{"compound": "(-111) face of bare monoclinic HfO2", "system": "ordered monolayer of the carboxylic acid C19H38O2 (R-COOH → RCOO* + H*, R = octadecyl, H* on a surface anion)", "method": "rev-vdW-DF2", "remark": "not checked against measurements; a small difference, which magnifies errors", "reaction energy per added molecule (on going from 2.29 to 4.58 per nm², negative if favourable) [eV]": -3.1}
{"compound": "aqueous-phase conversion of [Ba(HO2)(H2O)8]⁺ to [Ba(HO2)(OH)(H2O)6] with release of H2O and H⁺", "system": "ligand, in any protonation state: peroxide", "method": "r2SCAN-D4/SMD//B3LYP-D4 with no outer waters and a literature proton hydration energy", "remark": "the same calculation in ωB97M-V/SMD missed its lab check; the method's mean absolute error on like measurements is 4.0 log units", "pKa at 25 °C": 15.6}
{"compound": "CoCp2 adsorbed on amorphous Si3N4 with 4.3 NH2 and 4.3 NH per nm²", "system": "molecular adsorbate, areal density 0.86 nm⁻²", "method": "r2SCAN+rVV10", "remark": "one small patch, and a learned potential made the glass; the surface is metastable, as it has a lower form", "shortest nonbonded distance from adsorbate Co to surface H [Å]": 2.99, "largest change in Co-C bond length on adsorption [Å]": 0.078, "largest change in C-C bond length on adsorption [Å]": -0.037}
{"compound": "YF3 (010)", "system": "top Y atom (originally bonded to 8 F) carrying 2 hfac (the surface has 2 F fewer), 1.66 nm² supercell", "method": "r2SCAN+rVV10", "remark": "a state may be metastable", "Bader charge of the Y atom [e]": 2.42, "total Bader charge of the ligands [e]": -1.59, "outward displacement of the Y atom [Å]": 0.10, "length of the Y atom's shortest bond to the surface [Å]": 2.26, "number of the Y atom's remaining bonds to the surface": 6}
{"compound": "elementary step CH3CH2CH3* → CH3CH2CH2* + H* at the Co/Si-terminated (100) surface of CoSi", "method": "harmonic transition-state theory on rev-vdW-DF2", "remark": "this method missed its lab check on barriers", "log10 of the forward rate constant in s⁻¹ (200 °C)": 5.1, "log10 of the forward rate constant in s⁻¹ (300 °C)": 6.2, "log10 of the forward rate constant in s⁻¹ (400 °C)": 7.0, "log10 of the backward rate constant in s⁻¹ (300 °C, per site at unit coverages)": 7.9, "log10 of the reaction probability per collision from the gas (300 °C)": -4.9}
{"compound": "reaction Ru(CH2CHCH2)2(cod)* + O* → Ru(CH2CHCH2)(CH2CCH2)(cod)* + OH* on Ru(0001)", "system": "cod: 1,5-cyclooctadiene", "method": "harmonic transition-state theory on optB88-vdW//rev-vdW-DF2", "remark": "the same calculation in rev-vdW-DF2 missed its lab check on barriers; a bond is so stretched that an adsorbate may be little more than its pieces", "log10 of the backward rate constant in s⁻¹ (300 °C, per site at unit coverages)": -8.8}
{"compound": "single-silanol-terminated (101) surface of α-cristobalite SiO2 with a hydroxyl density of 4.9 nm⁻²", "system": "etch step (*O)3SiF + CF4(g) → (*O)2SiF2 + *OCF3 (CF4 breaking the Si-O back bond), cell area 1.63 nm²", "method": "transition-state theory on HSE06-D3(BJ)//r2SCAN+rVV10 with a ωB97M-V cluster correction", "remark": "r2SCAN+rVV10 missed its lab check on barriers", "log10 of the rate of crossing the barrier in s⁻¹ (from the gas at 1 Torr, per free site, 25 °C)": -57.2, "log10 of the rate of crossing the barrier in s⁻¹ (from the gas at 1 Torr, per free site, 250 °C)": -31.8, "log10 of the rate of crossing the barrier in s⁻¹ (from the gas at 1 Torr, per free site, 600 °C)": -18.0, "log10 of the rate constant of crossing the barrier in s⁻¹ (from the adsorbed state, 25 °C)": -49.4, "log10 of the rate constant of crossing the barrier in s⁻¹ (from the adsorbed state, 250 °C)": -23.2}
{"compound": "gaseous SnCl3(NHMe)", "system": "name: trichloro(methylamido)tin", "method": "ωB97M-V//ωB97X-D3(BJ)", "Cl 3p share of the extra electron's orbital in the relaxed anion [%]": 40, "Sn 5s share of the extra electron's orbital in the relaxed anion [%]": 31, "Sn 5p share of the extra electron's orbital in the relaxed anion [%]": 20, "root-mean-square radius of the extra electron's orbital in the relaxed anion [Å]": 2.2}